{"compound": "the reaction CH3NCH2* → CH3NCH* + H* on Pt(111)", "method": "r2SCAN+rVV10//rev-vdW-DF2", "remark": "not checked against measurements", "reaction energy (each species adsorbed separately) [eV]": -0.33}
{"compound": "clean Al(111)", "system": "reaction Cl* + H* → HCl (ligand's removal by adsorbed hydrogen; following HCl → Cl* + H*), 1.10 nm² surface cell", "method": "rev-vdW-DF2//r2SCAN+rVV10", "remark": "not checked against measurements", "reaction energy (to the separated products) [eV]": 1.14, "reaction energy (to the adsorbed products, before desorption) [eV]": 0.96, "desorption energy of the gaseous product [eV]": 0.18}
{"compound": "Y₂O₃ (bixbyite), (111) surface, no adsorbates", "system": "ligand transfer O* + MoF6 → O-MoF5* + F*, which hands F to a top Y atom (originally bonded to 5 O), 1.94 nm² surface cell", "method": "HSE06-D3(BJ)//r2SCAN+rVV10", "remark": "not checked against measurements; its electronic state is in doubt", "reaction energy (from the separated reactants to the product) [eV]": -3.30}
{"compound": "Si₂H₆_ads + Br_ads → SiH₃SiH₂_ads + HBr_ads on the Si-terminated tetragonal MoSi₂(112) surface pre-covered by 6.5 bromine atoms per square nanometre", "system": "surface cell area 1.24 nm²", "method": "optB88-vdW//rev-vdW-DF2", "remark": "not checked against measurements; the surface itself rearranges; the layer rearranges into a higher form than its reference, and a lower one may exist; the layer has a lower arrangement that the search missed", "reaction energy (each species adsorbed separately) [eV]": 1.03}
{"compound": "H elimination from adsorbed Si₃H₈ to adsorbed SiH₃SiH₂SiH₂ on Si-terminated RhSi(011) (MnP-type, lattice axes b < a < c) carrying 8.8 Cl/nm²", "system": "surface cell area 1.58 nm²", "method": "optB88-vdW//rev-vdW-DF2", "remark": "not checked against measurements", "reaction energy (each species adsorbed separately) [eV]": -1.20}
{"compound": "reaction H2* + Cl* → HCl* + H* on Al-terminated Al3Ta(110) precovered with 8.6 Cl per nm²", "system": "surface cell area 1.4 nm²", "method": "optB88-vdW//rev-vdW-DF2", "remark": "not checked against measurements; the surface itself rearranges; an adsorbed state may be short-lived; the layer rearranges into a lower form than its reference; the layer has a lower arrangement that the search missed; may include a further rebuilding of the surface", "reaction energy (each species adsorbed separately) [eV]": 0.23}
{"compound": "reaction Al(iPr-amd)(CH3)* → Al(CH3)* + iPr-amd* on Al/Cu-terminated η2-CuAl(001) (axes b < c < a)", "system": "iPr-amd: N,N'-diisopropylacetamidinate", "method": "rev-vdW-DF2", "remark": "this method puts whole depositions too far uphill", "reaction energy (each species adsorbed separately) [eV]": 0.35}
{"compound": "elementary reaction cyclo[C(CH₃)CH₂CH₂CH₂CH]_ads → cyclo[C(CH₃)CH₂CH₂CHCH]_ads + H_ads over Si-terminated ZrSi₂(021) (axis setting c < a < b)", "method": "optB88-vdW//rev-vdW-DF2", "remark": "not checked against measurements", "reaction energy (each species adsorbed separately) [eV]": -0.22}
{"compound": "a-La₂Si₂O₇", "system": "reaction Si-O + NH3 → Si-NH2 + H-O of one molecule with one Si-O bond, for a representative 1.61 Å bond between the Si under attack (bound to 4 O) and the leaving-group O (bound to 1 Si and 2 La, at 95° and 139° to the bond)", "method": "r2SCAN on r2SCAN+rVV10 geometries", "remark": "the same calculation in r2SCAN+rVV10 missed its lab check on reaction energies; a learned potential made the glass; other bonds change too; the search is unsure in glasses with a metal; the attacked bond doesn't fully break", "reaction energy (from the free gas and the empty glass, negative if favourable) [eV]": 1.13}
{"compound": "the reaction Rh(CH2CHCH2)(CH2CHCH)* → Rh(CH2CHCH2)* + CH2CHCH* on Al/Rh-terminated RhAl(110) precovered with 11.9 Al per nm²", "system": "1.01 nm² cell", "method": "optB88-vdW//rev-vdW-DF2", "remark": "this method puts whole depositions too far uphill", "reaction energy (each species adsorbed separately) [eV]": -1.28}
{"compound": "reaction H₂* → 2 H* on Mo(321) precovered with 1.8 PhEt per nm²", "system": "1.67 nm² cell, PhEt: ethylbenzene", "method": "RPBE//rev-vdW-DF2", "remark": "not checked against measurements; it may split as it lands", "reaction energy (each species adsorbed separately) [eV]": -0.73}
{"compound": "*SiFN(CH₃)₂ → *N(CH₃)₂ + *SiF on the Si-terminated (110) facet of Mo₅Si₃", "method": "optB88-vdW//rev-vdW-DF2", "remark": "not checked against measurements", "reaction energy (each species adsorbed separately) [eV]": -0.17}